First-principles data

Q: What does r2SCAN give for Fe2MnSi (space group Fm-3m)?
A: The elastic shear modulus is 138 GPa and the Young's modulus of elasticity is 344 GPa.